{"formula": "pair of identically oriented InSe monolayers undergoing interlayer slip from AbbA BccB to AbbA CaaC stacking", "case": "-4% in-plane biaxial strain, sites labeled bottom to top, uppercase for anions and lowercase for cations", "xc": "DFT (LDA)", "remark": "the same calculation in r2SCAN+rVV10 missed its lab check", "shear domain wall thickness in the FK model [nm]": 3.77}